First-principles data

Calculations on the (0001) surface of IrCo3 (R-3m, no. 166) (slab: large) with DFT (r2SCAN) yield an adsorption energy of H by r2SCAN of -0.21 eV, an adsorption energy of S by r2SCAN of -1.29 eV and an adsorption energy of H less that of S by r2SCAN of 1.09 eV. With DFT (r2SCAN), we obtain for Rh6Ni6Y2As8H (P1, no. 1) (spin polarisation off) a volume of 14 Å³ per atom. Calculations on the (100) surface of platinum dibismuthide (PtBi2) (I4/mmm, no. 139) with r2SCAN+rVV10 yield a work function of 3.9 eV. With RPBE against the same mixture relaxed again, we obtain for Sc16Ge11Te (P-4) (compare: mixture) an energy in RPBE above the mixture of its competing phases of 28 meV per atom. With DFT (r2SCAN), we obtain for Mg3CuYS5 (C2/m, no. 12) a bulk modulus of 79 GPa. Calculations on Ti9GeAs8 (P-6m2, no. 187) with r2SCAN+rVV10 yield a volume of 18 Å³ per atom. Calculations on LiCu4Mg9BeAl5Te20 (I-4) with hybrid DFT (HSE06) yield a calculated band gap with spin-orbit coupling of 2.46 eV. With DFT (r2SCAN), we obtain for SiC3 (I-42d, no. 122) a volume of 8 Å³ per atom. With r2SCAN+U, we obtain for W3HfMg6Li2O18 (P3, no. 143) an energy of formation of -2.8 eV per atom. With DFT (r2SCAN), we obtain for Th2CSb (R-3m, no. 166) a density of 9.85 g/cm³, an energy above competing phases of 75 meV/atom, a cohesive energy of 6.23 eV/atom and a states at Fermi level of 0.61 per eV per atom. Calculations on barium aluminum tantalate (Ba2AlTaO6) (R-3m, no. 166) with DFT (r2SCAN) yield a density of 7.16 g/cm³, an energy above competing phases of 37 meV/atom and a cohesive energy of 6.51 eV/atom. With r2SCAN+rVV10, we obtain for TiCuCsSeS2 (Cmc21, no. 36) a net moment of 0.0 μB per atom. With DFT (r2SCAN), we obtain for the (321) surface of LaLi3N2 (Ia-3, no. 206) (remark: may be polar) a surface energy of 0.9 J/m². With r2SCAN+rVV10, we obtain for Zr3Ga3CsTe3 (Immm, no. 71) a bulk modulus of 47 GPa. With DFT (r2SCAN), we obtain for Mn4Co2O11 (P-1, no. 2) a shear modulus of 140 GPa and a Young's modulus of 348 GPa. Calculations on Mo7K16O29 (Pm, no. 6) with hybrid DFT (HSE06) yield a calculated least direct gap of 2.41 eV. With DFT (r2SCAN), we obtain for L12 Au3Ni (Pm-3m, no. 221) a shear modulus of 20 GPa and a Young's modulus of 57 GPa. With DFT (r2SCAN), we obtain for the (001) surface of Zr6GeSi (P-4) a surface energy of 1.8 J/m². Calculations on ZnCu2GeO4 (P2/c, no. 13) with DFT (r2SCAN) yield a bulk modulus of 159 GPa. With DFT (r2SCAN), we obtain for the (130) surface of HfAsN (Cmcm, no. 63) a work function of 4.2 eV. With DFT (r2SCAN), we obtain for the (113) surface of Ga4BeCuIr6 (P4mm, no. 99) a surface energy of 2.0 J/m². Calculations on ZnIr2W3C (Fd-3m, no. 227) with DFT (PBEsol) yield a volume of 13 Å³ per atom. With r2SCAN+rVV10, we obtain for TlGaS2O8F2 (P21/c, no. 14) a bulk modulus of 51 GPa. With DFT (r2SCAN), we obtain for NbBaCN (P4/nmm, no. 129) a volume of 18 Å³ per atom.